Computed values

[hybrid DFT (HSE06)] Be2Ge2P3As (C2): enthalpy of formation = -0.32 eV/atom
[PET-MAD-S 1.6 (machine-learned potential)] LaZrN2 (R-3m): enthalpy of formation = -1.79 eV/atom
[DFT (PBEsol)] CdHfPd2 (Fm-3m): enthalpy of formation = -0.61 eV/atom
[hybrid DFT (HSE06)] TaCoSi (Pnma) (remark: doubtful: it includes the strain energy of another functional's geometry): enthalpy of formation = -0.61 eV/atom
[DFT (PBEsol)] Sc4SbS2 (Cmcm): enthalpy of formation = -1.52 eV/atom
[OFR2] Hf4Ta4Ti7Mn (P-43m): enthalpy of formation = 0.09 eV/atom
[DFT (PBEsol)] ordered Mg1.5Zn1.5P2 (P-43m): enthalpy of formation = -0.25 eV/atom
[DFT (r2SCAN)] TiCo2PdSi4 (Pm): enthalpy of formation = -0.35 eV/atom